Relaxed structures from a DFT study of these cases:
- atomic S on the Pt(111) surface; 2.1 S atoms/nm²
- subsurface interstitial S under the Pt(111) surface; 2.1 S atoms/nm²

They can include metastable forms, forms that only their symmetry keeps from distorting, and reference structures, such as a clean host or a free molecule. Many lattices were held, and may come from another functional. Learned potentials proposed many of the starting structures, and made any amorphous part.

A slab (42 Pt and 1 S atoms), relaxed in rev-vdW-DF2 with the first 14 atoms held:
43
Lattice="7.3901 0 0 -3.695 6.4 0 0 0 24.9" pbc="T T F"
Pt 4.223 0.61 5.5
Pt -0.528 1.524 5.5
Pt 2.111 2.438 5.5
Pt 4.751 3.352 5.5
Pt 0 4.267 5.5
Pt 2.639 5.181 5.5
Pt -2.112 6.095 5.5
Pt 5.807 0.305 7.781
Pt 1.056 1.219 7.781
Pt 3.695 2.133 7.781
Pt -1.056 3.048 7.781
Pt 1.584 3.962 7.781
Pt 4.223 4.876 7.781
Pt -0.528 5.79 7.781
Pt 0.005 0.005 10.051
Pt 2.638 0.916 10.054
Pt 5.28 1.821 10.051
Pt 0.52 2.744 10.051
Pt 3.167 3.657 10.054
Pt -1.585 4.57 10.054
Pt 1.058 5.485 10.054
Pt 4.22 0.617 12.324
Pt -0.528 1.523 12.334
Pt 2.11 2.439 12.325
Pt 4.749 3.351 12.325
Pt 0.008 4.264 12.323
Pt 2.641 5.18 12.324
Pt -2.118 6.088 12.323
Pt 5.807 0.302 14.607
Pt 1.056 1.221 14.608
Pt 3.718 2.136 14.624
Pt -1.059 3.046 14.607
Pt 1.574 3.939 14.625
Pt 4.207 4.895 14.624
Pt -0.529 5.789 14.574
Pt 2.652 0.899 16.887
Pt 3.168 3.657 16.922
Pt -1.577 4.589 16.887
Pt 1.036 5.482 16.887
Pt 5.189 1.845 16.972
Pt 0.587 2.812 16.972
Pt 3.726 6.313 16.972
S -0.528 1.524 18.476

A slab (42 Pt and 1 S atoms), relaxed in rev-vdW-DF2 with the first 14 atoms held:
43
Lattice="7.3901 0 0 -3.695 6.4 0 0 0 24.9" pbc="T T F"
Pt 4.223 0.61 5.5
Pt -0.528 1.524 5.5
Pt 2.111 2.438 5.5
Pt 4.751 3.352 5.5
Pt 0 4.267 5.5
Pt 2.639 5.181 5.5
Pt -2.112 6.095 5.5
Pt 5.807 0.305 7.781
Pt 1.056 1.219 7.781
Pt 3.695 2.133 7.781
Pt -1.056 3.048 7.781
Pt 1.584 3.962 7.781
Pt 4.223 4.876 7.781
Pt -0.528 5.79 7.781
Pt 7.386 0.002 10.049
Pt 2.642 0.916 10.05
Pt -1.585 4.567 10.049
Pt 5.277 1.828 10.062
Pt 0.529 2.743 10.053
Pt 3.165 3.659 10.054
Pt 1.055 5.483 10.054
Pt 4.221 0.607 12.332
Pt -0.529 1.524 12.331
Pt 2.113 2.435 12.326
Pt 4.747 3.353 12.332
Pt -0.006 4.264 12.325
Pt 2.638 5.185 12.326
Pt -2.113 6.095 12.309
Pt 5.786 0.297 14.618
Pt 1.049 1.223 14.597
Pt 3.693 2.152 14.617
Pt -1.044 3.036 14.617
Pt 1.58 3.963 14.603
Pt 4.218 4.871 14.597
Pt -0.526 5.791 14.598
Pt 0.017 0.012 16.886
Pt 2.634 0.89 16.886
Pt 5.275 1.829 16.918
Pt -1.608 4.586 16.887
Pt 0.484 2.699 16.983
Pt 3.223 3.646 16.984
Pt 1.033 5.544 16.987
S 1.581 3.961 18.527

A slab (42 Pt and 1 S atoms), relaxed in rev-vdW-DF2 with the first 14 atoms held:
43
Lattice="7.3901 0 0 -3.695 6.4 0 0 0 24.9" pbc="T T F"
Pt 4.223 0.61 5.5
Pt -0.528 1.524 5.5
Pt 2.111 2.438 5.5
Pt 4.751 3.352 5.5
Pt 0 4.267 5.5
Pt 2.639 5.181 5.5
Pt -2.112 6.095 5.5
Pt 5.807 0.305 7.781
Pt 1.056 1.219 7.781
Pt 3.695 2.133 7.781
Pt -1.056 3.048 7.781
Pt 1.584 3.962 7.781
Pt 4.223 4.876 7.781
Pt -0.528 5.79 7.781
Pt 1.056 5.486 10.04
Pt 2.641 0.92 10.058
Pt 5.283 1.828 10.054
Pt 0.522 2.742 10.058
Pt 3.165 3.653 10.054
Pt -1.586 4.576 10.054
Pt -3.692 6.396 10.057
Pt 4.23 0.607 12.319
Pt -0.525 1.52 12.336
Pt 2.105 2.438 12.338
Pt 4.75 3.353 12.327
Pt -0.002 4.275 12.318
Pt 2.633 5.177 12.318
Pt -2.109 6.101 12.336
Pt 5.791 0.311 14.64
Pt 3.667 2.106 14.631
Pt -1.019 3.042 14.63
Pt 1.591 3.973 14.64
Pt 4.208 4.915 14.629
Pt -0.527 5.779 14.642
Pt 1.054 1.221 14.652
S 4.75 3.354 16.279
Pt 2.633 0.963 16.996
Pt 0.492 2.723 16.995
Pt 1.056 5.49 16.957
Pt -3.656 6.386 16.993
Pt 5.367 1.614 17.482
Pt 2.933 3.694 17.48
Pt -1.44 4.763 17.476

A slab (42 Pt and 1 S atoms), relaxed in rev-vdW-DF2 with the first 14 atoms held:
43
Lattice="7.3901 0 0 -3.695 6.4 0 0 0 24.9" pbc="T T F"
Pt 4.223 0.61 5.5
Pt -0.528 1.524 5.5
Pt 2.111 2.438 5.5
Pt 4.751 3.352 5.5
Pt 0 4.267 5.5
Pt 2.639 5.181 5.5
Pt -2.112 6.095 5.5
Pt 5.807 0.305 7.781
Pt 1.056 1.219 7.781
Pt 3.695 2.133 7.781
Pt -1.056 3.048 7.781
Pt 1.584 3.962 7.781
Pt 4.223 4.876 7.781
Pt -0.528 5.79 7.781
Pt 1.056 5.485 10.044
Pt 0.011 0.02 10.054
Pt 2.616 0.914 10.056
Pt 5.304 1.851 10.06
Pt 0.539 2.723 10.056
Pt 3.173 3.623 10.059
Pt -1.615 4.583 10.061
Pt 4.179 0.724 12.273
Pt -0.075 4.17 12.276
Pt 2.764 5.161 12.272
Pt 4.753 3.352 12.445
Pt -0.533 1.472 12.456
Pt 2.074 2.471 12.456
Pt -2.061 6.113 12.455
S 1.059 5.487 13.707
Pt 1.071 1.221 14.8
Pt 3.76 2.101 14.805
Pt -1.038 3.109 14.807
Pt 4.185 4.85 14.803
Pt 5.925 0.428 15.05
Pt 1.656 3.813 15.053
Pt -0.672 5.82 15.069
Pt 1.081 5.489 17.249
Pt 2.65 0.982 17.27
Pt 5.268 1.863 17.276
Pt 0.501 2.706 17.265
Pt 3.234 3.674 17.275
Pt -1.572 4.529 17.287
Pt -3.612 6.383 17.259

A slab (42 Pt and 1 S atoms), relaxed in rev-vdW-DF2 with the first 14 atoms held:
43
Lattice="7.3901 0 0 -3.695 6.4 0 0 0 24.9" pbc="T T F"
Pt 4.223 0.61 5.5
Pt -0.528 1.524 5.5
Pt 2.111 2.438 5.5
Pt 4.751 3.352 5.5
Pt 0 4.267 5.5
Pt 2.639 5.181 5.5
Pt -2.112 6.095 5.5
Pt 5.807 0.305 7.781
Pt 1.056 1.219 7.781
Pt 3.695 2.133 7.781
Pt -1.056 3.048 7.781
Pt 1.584 3.962 7.781
Pt 4.223 4.876 7.781
Pt -0.528 5.79 7.781
Pt 2.619 0.919 10.042
Pt 5.307 1.844 10.036
Pt 1.068 5.449 10.022
Pt 0.546 2.743 10.089
Pt 3.176 3.631 10.069
Pt -1.579 4.579 10.085
Pt 3.696 6.397 10.076
Pt 4.202 0.569 12.183
Pt 2.565 5.123 12.344
Pt -0.591 1.494 12.382
Pt 4.675 3.317 12.38
Pt -0.084 4.212 12.408
Pt -2.177 6.06 12.396
Pt 2.059 2.402 12.478
S 4.35 0.42 14.367
Pt 0.68 1.063 14.701
Pt 3.796 4.724 14.657
Pt -1.467 2.792 14.769
Pt -1.046 5.477 14.84
Pt 1.117 3.806 14.864
Pt 3.205 2.179 15.022
Pt 2.203 6.399 15.862
Pt -2.298 4.246 17.117
Pt 1.988 0.741 17.163
Pt -0.185 2.436 17.175
Pt 2.443 3.537 17.329
Pt 0.27 5.18 17.257
Pt 4.515 1.641 17.399
Pt 3.431 6.082 18

A slab (42 Pt and 1 S atoms), relaxed in rev-vdW-DF2 with the first 14 atoms held:
43
Lattice="7.3901 0 0 -3.695 6.4 0 0 0 24.9" pbc="T T F"
Pt 4.223 0.61 5.5
Pt -0.528 1.524 5.5
Pt 2.111 2.438 5.5
Pt 4.751 3.352 5.5
Pt 0 4.267 5.5
Pt 2.639 5.181 5.5
Pt -2.112 6.095 5.5
Pt 5.807 0.305 7.781
Pt 1.056 1.219 7.781
Pt 3.695 2.133 7.781
Pt -1.056 3.048 7.781
Pt 1.584 3.962 7.781
Pt 4.223 4.876 7.781
Pt -0.528 5.79 7.781
Pt 1.054 5.488 10.04
Pt 2.638 0.92 10.059
Pt 5.279 1.83 10.055
Pt 0.519 2.744 10.058
Pt 3.162 3.655 10.054
Pt -1.588 4.577 10.055
Pt -3.694 6.397 10.058
Pt 4.223 0.611 12.321
Pt -0.532 1.525 12.336
Pt 2.099 2.443 12.338
Pt 4.745 3.358 12.327
Pt -0.006 4.279 12.321
Pt 2.628 5.18 12.318
Pt -2.114 6.106 12.339
Pt 5.782 0.323 14.637
Pt 3.658 2.117 14.63
Pt -1.03 3.053 14.629
Pt 1.582 3.988 14.645
Pt 4.199 4.931 14.633
Pt -0.538 5.793 14.647
Pt 1.044 1.236 14.654
S 4.743 3.35 16.276
Pt 0.009 0.027 16.993
Pt 2.608 1.003 17.008
Pt 0.468 2.76 16.997
Pt 1.036 5.535 16.963
Pt 5.342 1.649 17.534
Pt 2.917 3.733 17.456
Pt -1.467 4.799 17.451

A slab (42 Pt and 1 S atoms), relaxed in rev-vdW-DF2 with the first 14 atoms held:
43
Lattice="7.3901 0 0 -3.695 6.4 0 0 0 24.9" pbc="T T F"
Pt 4.223 0.61 5.5
Pt -0.528 1.524 5.5
Pt 2.111 2.438 5.5
Pt 4.751 3.352 5.5
Pt 0 4.267 5.5
Pt 2.639 5.181 5.5
Pt -2.112 6.095 5.5
Pt 5.807 0.305 7.781
Pt 1.056 1.219 7.781
Pt 3.695 2.133 7.781
Pt -1.056 3.048 7.781
Pt 1.584 3.962 7.781
Pt 4.223 4.876 7.781
Pt -0.528 5.79 7.781
Pt 3.16 3.659 10.046
Pt 1.053 5.494 10.047
Pt 0.003 0.005 10.05
Pt 2.639 0.918 10.063
Pt 5.277 1.831 10.062
Pt 0.522 2.746 10.055
Pt -1.588 4.574 10.055
Pt 4.241 0.602 12.341
Pt -0.519 1.523 12.341
Pt 2.106 2.437 12.324
Pt 4.749 3.366 12.322
Pt 0 4.275 12.318
Pt 2.653 5.195 12.31
Pt -2.097 6.1 12.338
Pt 3.771 2.146 14.581
Pt -1.003 3.035 14.617
Pt 1.631 3.936 14.575
Pt 4.292 4.875 14.643
Pt 5.875 0.278 14.68
Pt 1.125 1.216 14.66
Pt -0.449 5.777 14.679
Pt 2.909 1.153 16.885
S -1.179 3.062 16.854
Pt 1.95 4.966 16.963
Pt -3.128 6.277 17.019
Pt 4.036 3.508 17.181
Pt 5.452 1.061 17.396
Pt 0.913 2.63 17.418
Pt -0.598 5.091 17.474

A slab (42 Pt and 1 S atoms), relaxed in rev-vdW-DF2 with the first 14 atoms held:
43
Lattice="7.3901 0 0 -3.695 6.4 0 0 0 24.9" pbc="T T F"
Pt 4.223 0.61 5.5
Pt -0.528 1.524 5.5
Pt 2.111 2.438 5.5
Pt 4.751 3.352 5.5
Pt 0 4.267 5.5
Pt 2.639 5.181 5.5
Pt -2.112 6.095 5.5
Pt 5.807 0.305 7.781
Pt 1.056 1.219 7.781
Pt 3.695 2.133 7.781
Pt -1.056 3.048 7.781
Pt 1.584 3.962 7.781
Pt 4.223 4.876 7.781
Pt -0.528 5.79 7.781
Pt 0.005 0.004 10.048
Pt -1.575 4.579 10.039
Pt 1.059 5.495 10.049
Pt 2.652 0.934 10.072
Pt 5.291 1.829 10.058
Pt 0.541 2.743 10.062
Pt 3.171 3.654 10.061
Pt -0.527 1.509 12.333
Pt 4.752 3.346 12.314
Pt 0.013 4.273 12.304
Pt 2.617 5.174 12.31
Pt -2.117 6.104 12.296
Pt 4.22 0.641 12.363
Pt 2.13 2.44 12.407
Pt 4.154 4.851 14.535
Pt 5.737 0.265 14.645
Pt 0.979 1.181 14.626
Pt -1.078 3.015 14.559
Pt -0.594 5.798 14.552
Pt 1.533 3.908 14.688
Pt 3.735 2.153 14.832
Pt -1.69 4.492 16.816
Pt 0.728 5.525 16.862
Pt 3.53 6.02 16.915
Pt 2.313 0.818 16.994
Pt 0.091 2.429 16.954
S 4.263 2.729 17.06
Pt 2.321 3.622 17.456
Pt 5.454 1.191 18.021
